Calculated properties

r2SCAN gives LiScPb2O6 (R3) (-0.8% uniaxial strain along [11-20]) a lattice parameter a of 5.463 Å, a unit-cell parameter c of 14.61 Å, a mass per unit volume of 7.459 g/cm^3, a mean nearest-neighbor separation of 2.079 Å, a minimum distance from Li to its nearest neighbors of 2.071 Å and a distance from Li to its farthest first-shell neighbor of 2.374 Å.
r2SCAN gives Mo6ZnSi (Pm-3) a room-temperature resistivity of 22 μΩ-cm.
PBEsol predicts that hexagonal HfB2 has a lowest q = 0 optical phonon frequency ν_opt (minus sign if imaginary) of 450.2 cm-1.
r2SCAN gives MgLu2O4 (Imma) a V/N of 13 Å³/atom.
r2SCAN+rVV10 predicts that V3Fe5 (R32) (remark: doubtful) has a formation energy from the elements of -0.1 eV atom⁻¹.
SevenNet-l3i5 (machine-learned potential) predicts that Al7P2As3Sb2 (R3m) has a V/N of 25 Å³/atom.
r2SCAN+SOC predicts that CsAgPo (P4/nmm) (+3% biaxial strain in the (001) plane) has a computed E_g of 0.3 eV.
optB88-vdW predicts that InGaBSb3 (Imm2) has an average DOS within approximately ±0.2 eV of the Fermi level of 0.070 states/eV per atom.
BLYP gives NaLi2VO4 (I-42m) (remark: doubtful) a m_h* (harmonic average over directions) of 3.322 m0.
r2SCAN gives HfCuPtPd (Pmmm) an average DOS within approximately ±0.2 eV of the Fermi level of 0.756 states/eV per atom, an avg. Fermi velocity v_F of 3.198 10⁵ m/s, a direction-averaged Drude plasma frequency of 4.282 eV and a directionally averaged resistivity–mean free path product of 11.53 10⁻¹⁶ Ω m².
HSE06 predicts that CoAgCu3 (R3m) has a computed E_g of 0.0 eV.
PBEsol gives Mo2Ti3Mn (R-3m) (on the lattice of Ta2Ti3Mn) a lowest q = 0 optical phonon frequency ν_opt (minus sign if imaginary) of 20.16 cm-1.